1. Nb2PtS4Se2 in P3m1: r2SCAN+D3(BJ) computed Eg 0.0 eV
2. NbNi in P4/mmm: HSE06 computed Eg 0.0 eV
3. BaNiGa2 in R-3m, cell parameters taken from BaIrGa2: PBEsol+DMFT long-time d-shell moment in the paramagnet (maximum over sites) 0.062 Bohr magnetons, maximum equal-time d-shell moment 0.980 Bohr magnetons, m*/m_band 1.110
4. ScRhNiCu in F-43m: BLYP average vF 3.638 10⁵ m/s
5. IrPd5As in P4/mmm: SevenNet-0 (machine-learned potential) (remark: without LO-TO splitting) highest Γ-point phonon frequency 209 cm⁻¹
6. LaAg2Al3 in P6/mmm: r2SCAN E_form -0.4 eV per atom
7. Ga5P2As2Sb in R3m, under an applied pressure of 6 GPa: r2SCANh computed Eg 0.9 eV
8. Na2SrSbF in P4/mmm, cell parameters taken from Na2SrBiF: HSE06 computed Eg 1.4 eV